Ru (space group P63/mmc), Mn-O pair (Mn on Ru's site and interstitial O), 96-site supercell, 3.22 Å apart, sharing 2 host neighbours, O beside 4 Ru by DFT (r2SCAN) => change in the relaxation volume on pairing 0.0 Å³, largest displacement of a host atom 0.38 Å, Bader charge of Mn 0.67 e, shortest Mn-Ru distance 2.63 Å, displacement of Mn off the lattice site 0.02 Å, Bader charge of O -0.96 e
Mo (space group Im-3m), pair of boron and carbon interstitials, pair at 1.64 Å in a cell of 108 lattice sites, bridged by 3 host atoms, 6 Mo in the first shell of B, 6 in that of C by DFT (r2SCAN) => change in the relaxation volume on pairing -2.1 Å³, largest displacement of a host atom 0.88 Å, Bader charge of B -0.34 e, shortest B-Mo distance 2.06 Å, Bader charge of C -1.65 e, shortest C-Mo distance 2.04 Å